First-principles data

formula & space group & system & method & result \\
\hline
BaYZn₂Ge₂ & - & (112̄0) thin film, about 8 Å thick (on the ordered crystal's own axes) & BEEF-vdW & mean density of states in a window of roughly ±0.2 eV centred on EF 0.690 states/eV per atom \\
tetragonal CrRh₄ & I4/m, #87 & - & PBEsol+SOC & mean density of states in a window of roughly ±0.2 eV centred on EF 1.132 states/eV per atom; largest on-site spin moment 1.551 Bohr magnetons; largest single-atom μ_orb (magnitude) 0.014 Bohr magnetons \\